- molybdenum (110) surface, bare before adsorption, with 10.7 × 10¹⁴ H atoms/cm² adsorbed, 0.84 nm² slab cell: r2SCAN+rVV10 mean Bader charge (added H bonded to 3 Mo) -0.48 e, mean H-Mo bond length (added H bonded to 3 Mo) 1.986 Å
- amorphous HfO2 with 6.7 OH per 100 Å² of surface, reaction RuCp2 → Ru(C5H5)* + C5H5* (RuCp2 = bis(cyclopentadienyl)ruthenium), cell footprint 1.19 nm², gas pressure set to 10 Pa: transition-state theory on r2SCAN+rVV10 (remark: this method missed its lab check on sticking probabilities; a higher saddle may lie on the way; a lower path may exist; crowded by its periodic images; one patch of a glass that a learned potential made; the product can fall back, so it assumes a further step that takes 1 s; the saddle covers only part of the step; the saddle may be that of another motion; with estimated vibrations) log10 of the net rate per site in s⁻¹, ignoring competing reactions (150 °C) -24.9, log10 of the net rate per site in s⁻¹, ignoring competing reactions (250 °C) -22.7, log10 of the net rate per site in s⁻¹, ignoring competing reactions (350 °C) -21.2, log10 of the net rate per site in s⁻¹, ignoring competing reactions (450 °C) -20.2
- Ru(0001) (clean surface), bis(cyclopentadienyl)ruthenium adsorbed on a full inhibitor layer of butylphosphonic acid (bound by BuPO3H2 → PC4H10O3* + ½ H2; 5.7 per nm²), less one molecule per cell,, in-plane cell area 1.57 nm²: transition-state theory on r2SCAN+rVV10 (remark: not checked against measurements; the reference layer relaxed to a lower form; with estimated vibrations) Arrhenius activation energy of molecular desorption (250 °C) 0.42 eV, log10 of the prefactor of molecular desorption in s⁻¹ (250 °C) 16.3, log10 of the rate constant of molecular desorption in s⁻¹ (150 °C) 11.3, log10 of the rate constant of molecular desorption in s⁻¹ (250 °C) 12.3, log10 of the rate constant of molecular desorption in s⁻¹ (350 °C) 12.9
- α-quartz SiO2 (space group P3221), Ge on Si's site, charge -1, spin 1/2, about C1 symmetry, nucleus: Si with 4 O at 1.58 to 1.63 Å, 3.22 Å from the atom with the most spin: PBEsol on HSE06 geometries (remark: a lower, rearranged state exists) net spin on the atom (in its Voronoi cell) 0.006 electrons
- gas-phase protolysis Si(CH3)3(N(CH3)2) + HCOOH → Si(CH3)2(N(CH3)2)(OCHO) + CH4: ωB97M-V//ωB97X-D3(BJ) reaction enthalpy at 298 K -121.4 kJ/mol, Gibbs energy of reaction at 100 °C and 1 bar -110.0 kJ/mol, Gibbs energy of reaction at 200 °C and 1 bar -106.7 kJ/mol, Gibbs energy of reaction at 300 °C and 1 bar -103.4 kJ/mol, Gibbs energy of reaction at 400 °C and 1 bar -99.9 kJ/mol
- GaN(0001), with three Cl for every four top Ga atoms, etch step *GaCl + *N + HF(g) + H2O(g) → *GaCl-F + *N-H + H2O(g) (HF splitting its H-F bond over GaCl and N, with H2O as the proton's relay), N site with initial N–Ga bond lengths of 1.93, 1.94, 1.95 and 1.98 Å, cell area 1.05 nm²: r2SCAN+rVV10 (remark: other bonds change too; the polar slab has an unscreened field; the saddle covers only a later part of the step) zero-point correction to the activation barrier (from the adsorbed state) -0.10 eV, zero-point correction to the transition-state energy (relative to the separated reactants) 0.07 eV
- unimolecular decomposition of WO2Cl(g) to WO2(g) and Cl(g): B2GP-PLYP-D3(BJ)//ωB97X-D3(BJ) (remark: not checked against measurements) bond dissociation energy at 0 K 4.89 eV
- amorphous In-Ga-Zn oxide (In:Ga:Zn = 2:1:1), O atom (bonded to 1 In and 2 Ga; 2.59 Å from the defect) at interstitial H (charge +1; as a hydroxyl; nearest metals In at 2.7 Å, In at 2.7 Å, In at 2.8 Å, In at 3.2 Å and Ga at 3.4 Å): LAK on r2SCAN geometries (remark: such values missed their lab check; a learned potential made the glass) quadrupole coupling C_Q of ¹⁷O 4.70 MHz
- NH2/H-terminated Si(100)-(2×1) (one of each per dimer, all NH2 on the same side of the dimer row), surface Si atom (bonded to N and 2 Si, and to O of the adsorbate; 1.5 Å below the adsorbate-free surface's top heavy atom) beside reacted H2O2 (split into H2O (with no bond to the surface) and O (on Si)), coverage 0.85 × 10¹⁴ cm⁻²: r2SCAN on r2SCAN+rVV10 geometries (remark: other products may be lower) Bader charge of Si (ground state) 1.72 e, Bader charge of Si (with the core hole, counting its charge) 0.86 e
- Si0.5Ge0.5(100)-2×1 with one H saturating the dangling bond of each dimer atom, etch step (*Si)SiF3 + HF(g) + H2O(g) → *SiH + H2O(g) + SiF4(g) (HF breaking the last Si-Si back bond, with H2O as the proton's relay; once the site has reacted with 2 HF), at the Si initially coordinated to three F (1.58, 1.59, 1.59 Å) and one Si (2.33 Å), cleavage of its 2.33 Å bond, 1.22 nm² surface cell: HSE06-D3(BJ)//r2SCAN+rVV10 with a ωB97M-V cluster correction (remark: not checked against measurements; one random arrangement of the alloy) co-adsorption energy of both molecules before reaction (negative if bound) -0.69 eV
- HfZrO4 (space group Cmmm), substitutional Au on the Hf site: HSE06 distance from the Au atom to its nearest neighbour, O (charge -3) 2.05 Å, displacement of the Au atom from the lattice site (charge -3) 1.03 Å
- ZrO2 (polar orthorhombic, No. 29) doped with Lu and Ta on 6.25% and 6.25% of the cation sites respectively, unstressed, disorder represented by a single Zr28Lu2Ta2O64 quasirandom cell: PBEsol (remark: not checked against measurements) mean optical permittivity 5.51